At the DFT-HSE06 level, SiGeS4 [C2] shows a formation enthalpy of -0.53 eV per atom.